Calculated properties

Co2Pt2Zn (space group Immm) | PBE | magnetic moment: 0.00 μB per atom
Sr2CaWO6 (space group C2/m) | r2SCAN | magnetic moment: 0.00 μB per atom
Mo<sub>5</sub>Ba<sub>2</sub>O<sub>10</sub> (space group P-1, #2) | r2SCAN+U | magnetic moment: 0.12 μB per atom
Re<sub>2</sub>MnO<sub>8</sub> (space group P-3m1, #164) | r2SCAN+U | magnetic moment: 0.00 μB per atom